First-principles data

1. hexagonal tantalum nitride (TaN) [P-62m, No. 189], Y dissolved, chemical potentials bounded by the elemental phases or spontaneous vacancy formation, competing compounds not considered: RPBE on r2SCAN geometries (remark: the same calculation in r2SCAN missed its lab check; may not be converged with the cell's size; this route is in doubt) Q (V_Ta mechanism, equilibrium, Ta-rich, from the most stable site) 5.87 eV, N-rich equilibrium activation enthalpy of diffusion via V_Ta, with its most stable site as the zero of energy 3.91 eV